{"formula": "amorphous InGaZnO4 generated with a cooling rate of 3 K/ps", "case": "O atom (bonded to 1 In and 3 Zn at 1.90 to 2.32 Å), defect-free quenched configuration #3", "xc": "HSE06 on r2SCAN geometries", "remark": "such values missed their lab check; a learned potential made the glass", "C_Q (e²qQ/h) of ¹⁷O [MHz]": -1.48}